First-principles data

Calculations on the (100) surface of NaMn3O6 (C2/m) (9.4 Å film) with LDA+U yield a work function of 6.40 eV.
With DFT-PBEsol, we obtain for the v_Sb^0 defect in Zr5Sb3S (P-31m) (vs. pure elements, 54 atoms/cell) a defect formation energy of 3.42 eV.
With DFT-PBEsol, we obtain for Rh3Ni (Pm-3m) a DOS within ~0.4 eV of E_F of 1.463 states/eV per atom, a spin polarisation near the Fermi level of -6.27 % and a maximum site-projected spin moment of 0.810 Bohr magnetons.
With DFT-r2SCAN, we obtain for a substitutional vanadium impurity at the Ti site in NiAs-type TiS (1/18 substitution) a unit cell dimension a of 3.263 angstrom, a c of 6.394 angstrom, an average of the 6 shortest interatomic distances from the doping site of 2.450 angstrom and a ΔV/V (per-atom volumes) of -0.589 %.
With DFT-HSE06, we obtain for a (110)-oriented surface of ordered SrMg0.5Zn0.5 (Fm-3m) (11.2 Å thin film) a work function of 2.80 eV.
Calculations on Zn substituting for Al (site 1 of 2) in RuNiCu2Al4 (Amm2) (1 in 16) with BEEF-vdW yield a DOS within ~0.4 eV of E_F of 0.313 states/eV per atom.
Calculations on SrLa4Se5 (I4/mmm) with DFT-PBEsol yield a cell volume per atom of 27.6 Å³/atom.
Calculations on Sc3Se2S2 (C2/m) with MACE-MPA-0 (machine-learned potential) yield a cell volume per atom of 21.3 Å³/atom.
Calculations on a (100)-oriented surface of Sc2ZrGa2 (P4/mbm) (11.4 Å thin film) with DFT-PBEsol yield a work function of 3.62 eV.
Calculations on the Sn_Ga defect (site 2 of 6) in Ga3P2As (P3m1) (1/24 substitution) with DFT-r2SCAN yield a substitution energy of 1.86 eV.
With DFT-HSE06, we obtain for the Te_Ti defect in ramsdellite TiO2 (Pnma) (1/16 substitution) a substitution energy of 7.84 eV.
With DFT-r2SCAN, we obtain for the P_Al^0 defect (site 1 of 6) in Al6P3AsSb2 (P3m1) (vs. pure elements, 48 atoms/cell) a defect formation energy of 1.66 eV.
Calculations on a (100)-oriented surface of ordered CdS0.8Te0.2 (I-4m2) (6.3 Å thin film) with DFT-HSE06 yield a computed smallest direct gap of 1.889 eV. When CdS0.8Te0.2 (alloy, wurtzite, P63mc) is measured, the optical gap is 2.0 eV (film, direct allowed transition, optical transmission).
Calculations on a neutral Ti vacancy (site 2 of 2) in Ti6GaSi (P-6m2) (24-atom cell) with DFT-r2SCAN yield a DOS within ~0.4 eV of E_F of 0.970 states/eV per atom.
With PET-OMAD-S (machine-learned potential), we obtain for the Ti_Sc defect (11-fold site) in Sc4Pt2Zn (R-3m) (1/16 substitution) a substitution energy of 0.92 eV.
Calculations on a (001)-oriented surface of Ti2Mo (I4/mmm) (14.1 Å thin film) with EAM (force field) yield a surface energy of 1.43 J/m2.